Computed values

According to DFT (r2SCAN), the (11-20) surface of SrGaSiH [P3m1] (8.3 Å film) has a surface energy σ of 0.90 J m-2.